Computed values

| Compound | Space group | Case | Theory | Result |
|---|---|---|---|---|
| AlFeSc | Amm2 | neutral antisite Sc on the Al sublattice (next to 2 Al, 4 Fe and 6 Sc), 36-atom cell, chemical potentials of the pure elements | PET-OMat-S (machine-learned potential) | defect formation energy 1.4 eV |
| Co6NbTi5 | Immm | (010) surface plane, 9.7 Å slab | DFT (PBEsol) | density of states within about 0.2 eV of the Fermi energy 0.956 states/eV per atom |
| chalcopyrite SnMgAs2 | I-42d | - | DFT (PBEsol) | elastic stiffness coefficient c44 30.49 GPa; Hill-averaged Poisson ratio 0.316; polycrystalline longitudinal sound velocity 4.255 km/s; vt (polycrystal) 2.207 km/s; θD from the mean sound velocity 243.4 K |
| alpha-V2O5 | Pmmn | P substituting for O (2-fold site), 10% P | DFT (r2SCAN) | unit-cell parameter a 3.580 Å; b 12.69 Å; average distance from the impurity site to the 2 nearest atoms 2.344 Å; relative change in mean atomic volume 5.981 % |
| ZrIn2Tl2Te4 | P-1 | - | DFT (r2SCAN) | average volume per atom 34 Å³ per atom |
| Al4Pt5PdCa2 | Cmmm | - | DFT (LDA) | ΔE_mix vs. P6/mmm CaPt3Al2 and P6/mmm CaPd3Al2 -3.787 meV per atom |
| Sc2CSe | R3m | (11-20) surface plane, 5.6 Å slab | DFT (LDA) | valence band maximum below the vacuum level 3.6 eV |
| Sn2CaS4 | Ama2 | substitutional Bi impurity at the Sn site (4-fold site), with 25% bismuth | DFT (r2SCAN) | average distance from the impurity site to the 4 nearest atoms 2.717 Å; relative change in mean atomic volume -0.445 % |